First-principles data

When GaAl3Sc4O12 [No. 2] is calculated with r2SCAN meta-GGA, the mean atomic volume is 9.5 A^3/atom.

We ran r2SCAN meta-GGA on Sr4SbBiO [I4mm] and found that its lowest ω_opt(Γ) (< 0 if imaginary) is 59.72 cm-1.

We ran DFT (PBEsol) on KAg2PS4 [I-42m] and found that its heat of formation is -0.50 eV per atom.

When ordered AlP0.75As0.25 [No. 115] is calculated with LDA (VWN), the calculated band gap is 1.28 eV.

When ordered TaSi0.5Ge0.5 [No. 10] is calculated with N12, the mean atomic volume is 15.9 A^3/atom.

When strontium peroxide [No. 63] (+2.25% uniaxial strain along [001], other dimensions held) is calculated with HSEsol, the calculated band gap is 4.32 eV.

When Ga2Au2Te3Se [No. 5] (-3.6% biaxial strain in the (001) plane, other dimensions held) is calculated with r2SCAN meta-GGA (remark: without LO-TO splitting), the highest-frequency Γ mode without LO–TO splitting is 248 cm-1.

When BiIr2Ti2Sb [No. 115] (on the lattice of Hf2Ir2BiSb) is calculated with B3PW91, the calculated minimum direct band gap is 1.798 eV.

We ran DFT (PBEsol) on Zn2Ni3Ca [No. 191] (on the lattice of CaNi3Al2) and found that its ρ0λ within the basal plane is 21.05 10⁻¹⁶ Ω m² and its product of resistivity and electron mean free path along the c direction is 6.869 10⁻¹⁶ Ω m².

We ran TM on AuBa2Sb [No. 225] (+4.5% biaxial strain in the (001) plane) and found that its ΔE vs. the undeformed cell is 30.77 meV/atom and its direction-averaged in-plane stress σip (positive for tension) is 3.157 GPa.

When Pt2SSe2Te [P3m1] is calculated with rev-vdW-DF2, the density of states within about 0.2 eV of the Fermi energy is 0.225 states/eV per atom.

When Lu3YBa4O10 [No. 5] is calculated with DFT (PBEsol), the isotropic shear modulus μ (Hill approximation) is 45.17 GPa, the Young's modulus (Voigt–Reuss–Hill average) is 117.0 GPa, the highest zone-center phonon frequency of the computed cell is 645.5 cm-1, the excess enthalpy over a mechanical mixture of Ima2 Ba2Lu2O5 and Ima2 Ba2Y2O5 is -1.835 meV/atom, the VRH Poisson's ratio is 0.295 and the vL (polycrystal) is 4.730 km/s.

When ordered InTe0.25S0.75 [No. 6] is calculated with DFT (PBEsol), the bulk elastic modulus is 32 GPa.

We ran DFT (PBEsol) on AgKH2 [R3m] and found that its calculated band gap is 0.48 eV.

We ran r²SCAN+D3(BJ) on hexagonal mercury oxide (+3% biaxial strain in the (11-20) plane) and found that its ΔE vs. the undeformed cell is 6.064 meV/atom and its direction-averaged in-plane stress σip (positive for tension) is 1.942 GPa.

We ran DFT (PBEsol) on stannite-type copper zinc silicon selenide and found that its mean atomic volume is 20.8 A^3/atom.

We ran DFT (PBEsol) on Cu2HfSc [No. 139] (remark: without LO-TO splitting) and found that its highest-frequency Γ mode without LO–TO splitting is 226 cm-1.

When HfScCoNi [Amm2] is calculated with DFT (PBEsol), the transverse wave speed cT in a polycrystalline solid is 2.013 km/s and the θD from elastic constants is 271.1 K.

When PdPtTi2 [No. 123] is calculated with MS-PBEl, the density of states within about 0.2 eV of the Fermi energy is 1.055 states/eV per atom and the mean Fermi velocity ⟨vF⟩ is 3.843 10⁵ m/s.

When In2Ga2AlP5 [R3m] is calculated with r2SCAN meta-GGA, the mean atomic volume is 22.5 A^3/atom.

We ran r²SCAN+D3(BJ)-ATM on kusachiite (copper bismuthate) (remark: not the ground state; doubtful: it includes the strain energy of another functional's geometry) and found that its heat of formation is -1.19 eV per atom.

We ran PET-MAD-S 1.6 (machine-learned potential) on Ba4N2HCl [No. 166] (on the lattice of Sr4N2HCl) (remark: without LO-TO splitting) and found that its highest-frequency Γ mode without LO–TO splitting is 882 cm-1.

When YClBr2 [No. 12] (+2.25% biaxial strain in the (001) plane, other dimensions held) is calculated with DFT-LDA (remark: without LO-TO splitting), the highest-frequency Γ mode without LO–TO splitting is 263 cm-1.

When SnCdCuAgTe4 [No. 82] is calculated with EV93, the calculated band gap is 0.16 eV.